Calculated properties

| Crystal | Space group | Case | Theory | Remark | Result |
|---|---|---|---|---|---|
| GaAlPN | P3m1 | - | r2SCAN meta-GGA | - | volume 15.5 Å3/atom |
| C2 N1 Ru1 W2 | Amm2 | - | LAK | doubtful: it includes the strain energy of another functional's geometry | formation enthalpy 0.05 eV atom⁻¹ |
| Ba1 Hg1 O2 | P63/mmc | - | r2SCAN meta-GGA | - | low-frequency dielectric constant 7.9 |
| Al2 As1 In1 P2 | P3m1 | +1.5% biaxial strain in the (10-10) plane | r2SCAN meta-GGA | - | lowest zone-center optical phonon frequency (negative if imaginary) 61.86 cm⁻¹; lattice thermal conductivity (κxx + κyy + κzz)/3 at 300 K 24.12 W m⁻¹ K⁻¹; lattice thermal conductivity perpendicular to the c axis at 300 K 29.02 W m⁻¹ K⁻¹; κph ∥ c at 300 K 14.32 W m⁻¹ K⁻¹; directionally averaged lattice thermal conductivity at 300 K without isotope scattering 24.15 W m⁻¹ K⁻¹ |